m-hafnia, vacancy-Sr pair (V_O–Sr_Hf), on the O site with 3 Hf neighbours at a mean 2.08 Å, net spin 0 μB at charge +2 and 1 μB at charge +1, in a metastable form at charge +2; r2SCAN (remark: may be a broken-symmetry spin state; one charge is never the lowest (negative U); one charge would lose its carrier to a band; such energies were too low in their lab check); vertical emission energy for radiative electron capture at charge state +2 4.37 eV
Ga2O3 in the amorphous state, O atom (neighbours Ga at 1.83 Å (which has 4 O), Ga at 2.01 Å (5 O), Ga at 2.10 Å (5 O); 2.22 Å from the defect) at an O vacancy (charge +2; the missing O was bonded to 3 Ga; nearest metals Ga at 1.8 Å, Ga at 2.5 Å, Ga at 2.5 Å, Ga at 2.5 Å and Ga at 3.1 Å); r2SCAN (remark: not checked against measurements; a learned potential made the glass; includes a lasting rearrangement of the glass; without the cell's charged background, about 0.2 eV higher per unit of positive charge; with the core hole its sign may differ); ΔEB(O 1s, initial state) with respect to the pristine-film O average 0.33 eV; O 1s binding energy shift in the initial-state approximation, relative to the same atom without the defect 0.88 eV
PH2* → PH* + H* on Rh(100); harmonic transition-state theory on rev-vdW-DF2 (remark: this method missed its lab check on barriers; the saddle is mainly another motion than the bond's breaking); 200 °C forward rate constant, log10(k/s⁻¹) 12.3; 300 °C forward rate constant, log10(k/s⁻¹) 12.3; 400 °C forward rate constant, log10(k/s⁻¹) 12.3; log10 of the backward rate constant in site⁻¹ s⁻¹ at 300 °C and unit coverages -0.7
α-cristobalite SiO2(101) surface with a single-silanol density of 4.9 nm⁻², reaction O-H* + Co(acac)2 → O-Co(acac)* + Hacac (first ligand exchange), 1.63 nm² cell; r2SCAN+rVV10; ΔE_ZPE of the intrinsic activation barrier (adsorbed state → TS) -0.06 eV